Computed values

Ca2BN (C2/m) | r2SCAN+rVV10 | R at λ = 450 nm 32 % | R at λ = 550 nm 41 % | R at λ = 633 nm 45 % | R at λ = 650 nm 45 %
La4GeBiTe2 (P2/m) | r2SCAN+rVV10 | R at λ = 450 nm 34 % | R at λ = 550 nm 34 % | R at λ = 633 nm 31 % | R at λ = 650 nm 31 %
FeCoB2 (Pmn21) | r2SCAN meta-GGA | R at λ = 450 nm 48 % | R at λ = 550 nm 55 % | R at λ = 633 nm 57 % | R at λ = 650 nm 57 %
Al3Hf5Zr (P63/mcm, no. 193) | r2SCAN meta-GGA | R at λ = 450 nm 51 % | R at λ = 550 nm 49 % | R at λ = 633 nm 48 % | R at λ = 650 nm 49 %
Mg23RuY6 (Fm-3m, no. 225) | r2SCAN meta-GGA | R at λ = 450 nm 69 % | R at λ = 550 nm 70 % | R at λ = 633 nm 69 % | R at λ = 650 nm 69 %
PrCu2Sn2 (P4/nmm) | r2SCAN meta-GGA | R at λ = 450 nm 54 % | R at λ = 550 nm 55 % | R at λ = 633 nm 54 % | R at λ = 650 nm 53 %
YCu8Ag3 (R3m) | r2SCAN meta-GGA | R at λ = 450 nm 56 % | R at λ = 550 nm 58 % | R at λ = 633 nm 65 % | R at λ = 650 nm 67 %
AlLaScZn (F-43m, no. 216) | r2SCAN meta-GGA | R at λ = 450 nm 56 % | R at λ = 550 nm 53 % | R at λ = 633 nm 57 % | R at λ = 650 nm 58 %
AuBa2IrZn6 (Fm-3m, no. 225) | r2SCAN meta-GGA | R at λ = 450 nm 50 % | R at λ = 550 nm 44 % | R at λ = 633 nm 41 % | R at λ = 650 nm 41 %
V4Ru5Zn (P4/mmm) | r2SCAN meta-GGA | R at λ = 450 nm 64 % | R at λ = 550 nm 63 % | R at λ = 633 nm 62 % | R at λ = 650 nm 62 %
Au2Ga5Mg4 (P2/m, no. 10) | r2SCAN meta-GGA | R at λ = 450 nm 75 % | R at λ = 550 nm 77 % | R at λ = 633 nm 80 % | R at λ = 650 nm 81 %
In2Nb2S6Ta (R32, no. 155) | r2SCAN+rVV10 | R at λ = 450 nm 41 % | R at λ = 550 nm 34 % | R at λ = 633 nm 36 % | R at λ = 650 nm 38 %
AuCu2GaSe4 (I-42m, no. 121) | r2SCAN meta-GGA | R at λ = 450 nm 20 % | R at λ = 550 nm 9 % | R at λ = 633 nm 7 % | R at λ = 650 nm 17 %
MgPtP (Pmc21) | r2SCAN meta-GGA | R at λ = 450 nm 43 % | R at λ = 550 nm 43 % | R at λ = 633 nm 43 % | R at λ = 650 nm 42 %
MoRh4Pt4 (P1) | r2SCAN meta-GGA | R at λ = 450 nm 73 % | R at λ = 550 nm 76 % | R at λ = 633 nm 77 % | R at λ = 650 nm 77 %
alpha-AsMn (P63/mmc, no. 194) | r2SCAN meta-GGA | R at λ = 450 nm 41 % | R at λ = 550 nm 52 % | R at λ = 633 nm 59 % | R at λ = 650 nm 59 %